Compound, Space group, Theory, Static dielectric constant
Mg2CdZnSeS3, Pm, PBEsol, 8.3